DFT results

Q: What does transition-state theory on optB88-vdW//r2SCAN+rVV10 give for MoF6 adsorbed on a full inhibitor layer of ethanol (bound by EtOH + OH* → C2H5O* + H2O; 3.4 per nm²), less one molecule per cell, on a-SiO₂ with a surface OH coverage of 4.1 per nm² (10 Pa gas pressure, 1.45 nm² cell) (remark: not checked against measurements; one patch of a glass that a learned potential made; the slab has a lower form; with estimated vibrations)?
A: The log10 θ_mol,eq (fractional, non-reactive) at 400 °C is -9.0.

Q: What does transition-state theory on optB88-vdW//r2SCAN+rVV10 give for H2 adsorbed on TiN(111):NH (one NH in each N site of the next layer to grow) (10 Pa gas pressure, 0.93 nm² cell) (remark: not checked against measurements)?
A: The log10 θ_mol,eq (fractional, non-reactive) at 250 °C is -7.7.

Task: estimate the transition-state theory on rev-vdW-DF2//r2SCAN+rVV10 result for (cyclopentadienyl)tris(dimethylamido)hafnium adsorbed on a full inhibitor layer of acetylacetone (enol) (bound by Hacac → C5H7O2* + ½ H2; 2.7 per nm²) on bare W(110) (1.48 nm² cell, gas at 10 Pa) (remark: not checked against measurements; with estimated vibrations).
Answer: log10 θ_mol,eq (fractional, non-reactive) at 250 °C -9.5

Q: What does transition-state theory on ωB97M-V//r2SCAN+rVV10 give for pyrrole adsorbed on amorphous Si₃N₄ with 4.3×10¹⁴ cm⁻² NH₂ and 4.3×10¹⁴ cm⁻² NH (10 Pa gas pressure, 1.16 nm² cell) (remark: not checked against measurements; one patch of a glass that a learned potential made; the slab has a lower form)?
A: The log10 θ_mol,eq (fractional, non-reactive) at 250 °C is -5.0.

Q: What does transition-state theory on r2SCAN+rVV10 give for MoCl5 adsorbed on a full inhibitor layer of trimethoxy(propyl)silane (bound by Si(nPr)(OMe)3 → SiC5H13O2* + CH2O* + ½ H2; 2.0 per nm²), less one molecule per cell, on bare Mo(110) (1.54 nm² cell, gas at 10 Pa) (remark: not checked against measurements; with estimated vibrations)?
A: The log10 θ_mol,eq (fractional, non-reactive) at 400 °C is 0.0.

Task: estimate the transition-state theory on optB88-vdW//r2SCAN+rVV10 result for (1-ethyl-1,4-cyclohexadiene)(ethylbenzene)ruthenium adsorbed on a full inhibitor layer of 3-hexyne (bound by hexyne → C6H9* + ½ H2; 3.2 per nm²) on clean Ru(0001) (10 Pa gas pressure, 1.57 nm² cell) (remark: not checked against measurements; with estimated vibrations).
Answer: log10 θ_mol,eq (fractional, non-reactive) at 250 °C -6.8

Q: What does transition-state theory on ωB97M-V//r2SCAN+rVV10 give for tetrakis(dimethylamido)hafnium adsorbed on a full inhibitor layer of acetic acid (bound by AcOH + OH* → C2H3O2* + H2O; 5.4 per nm²) on a-Al₂O₃ with a surface OH coverage of 7.2 per nm² (10 Pa gas pressure, 1.11 nm² cell) (remark: not checked against measurements; one patch of a glass that a learned potential made; the reference layer relaxed to a lower form; the slab has a lower form; with estimated vibrations)?
A: The log10 θ_mol,eq (fractional, non-reactive) at 250 °C is -8.3.

Task: estimate the transition-state theory on r2SCAN+rVV10 result for tetrakis(dimethylamido)hafnium adsorbed on a full inhibitor layer of butanethiol (bound by BuSH + OH* → C4H9S* + H2O; 3.3 per nm²) on a-HfO₂ with a surface OH coverage of 6.7 per nm² (10 Pa gas pressure, 1.19 nm² cell) (remark: not checked against measurements; one patch of a glass that a learned potential made; with estimated vibrations).
Answer: log10 θ_mol,eq (fractional, non-reactive) at 250 °C -7.9

Q: What does transition-state theory on r2SCAN+rVV10 give for isopropanol adsorbed on clean Cu(111) (10 Pa gas pressure, 0.88 nm² cell)?
A: The log10 θ_mol,eq (fractional, non-reactive) at 250 °C is -5.8.